Simulation summary

V3W6Cr2 in C2/m, monoclinic, (110) face, 8.5 Å thick | r²SCAN | E_surf: 3.53 J/m2
Ti3NSe in Cmcm, (110) surface, 9.2 Å film | GGA-PBEsol | E_surf: 1.88 J/m2
Zr4NbPd3 in P4/mmm, tetragonal, (110) face, 9.6 Å thick | PET-MAD-S 1.6 (machine-learned potential) | E_surf: 1.65 J/m2
Y2Pt2In3 in C2/m, monoclinic, (001) face, 13.6 Å thick | GGA-PBEsol | E_surf: 1.12 J/m2